First-principles data

the isolated neutral Ge–Tl diatomic system (most stable electronic state found within the spin-unrestricted approach) was studied in scalar-relativistic r2SCAN, where its net number of unpaired spins (1.5 Å apart) equals 1, its net number of unpaired spins (1.6 Å apart) equals 1, its net number of unpaired spins (1.8 Å apart) equals 1, its net number of unpaired spins (2 Å apart) equals 3, its net number of unpaired spins (2.2 Å apart) equals 3 and its net number of unpaired spins (2.4 Å apart) equals 3. an isolated pair of neutral Co and As atoms (lowest electronic state found, spin-unrestricted) was studied in scalar-relativistic ωB97M-V (remark: unlike r2SCAN's), where its net number of unpaired spins (0.4 Å apart) equals 0.00, its net number of unpaired spins (0.45 Å apart) equals 0.00 and its net number of unpaired spins (2 Å apart) equals 2. Within scalar-relativistic r2SCAN, an isolated pair of neutral Cd and Ir atoms (lowest electronic state found, spin-unrestricted) (remark: spin-contaminated, so the true ground state's may differ) is found to have a net number of unpaired spins (0.45 Å apart) of 1, a net number of unpaired spins (1.1 Å apart) of 1 and a net number of unpaired spins (1.2 Å apart) of 1. Within scalar-relativistic r2SCAN, an isolated pair of neutral Se and Mo atoms (lowest electronic state found, spin-unrestricted) is found to have a net number of unpaired spins (2 Å apart) of 4 and a net number of unpaired spins (2.2 Å apart) of 4.